DFT results

Within LDA, MoSiC2 in #186 (+2% biaxial strain in the (0001) plane) (remark: doubtful) is found to have an electronic density of states near the Fermi level (within about 0.2 eV) of 0.349 states/eV per atom. Within PBE, CoRuNi2Ge4 in Pm (-2.4% uniaxial strain along [010]) is found to have an electronic density of states near the Fermi level (within about 0.2 eV) of 0.434 states/eV per atom. Within SCAN, Mo2Co in #225 (at 6 GPa) is found to have an electronic density of states near the Fermi level (within about 0.2 eV) of 1.145 states/eV per atom. Co2SiGe in #26 (+1.6% uniaxial strain along [100]) was studied in LDA, where its electronic density of states near the Fermi level (within about 0.2 eV) equals 0.719 states/eV per atom. Within r2SCAN, nickel monosilicide (NiSi) in #59 is found to have an electronic density of states near the Fermi level (within about 0.2 eV) of 0.255 states/eV per atom and an average v_F of 6.160 10⁵ m/s. Within PBE, CoNi3SiGe3 in #6 is found to have an electronic density of states near the Fermi level (within about 0.2 eV) of 0.299 states/eV per atom. Within r²SCAN+rVV10, ZrWSe3Te in #156 is found to have an electronic density of states near the Fermi level (within about 0.2 eV) of 0.360 states/eV per atom. Hf2ZrCN in #160 (-1.5% biaxial strain in the (0001) plane) was studied in WC, where its electronic density of states near the Fermi level (within about 0.2 eV) equals 0.723 states/eV per atom.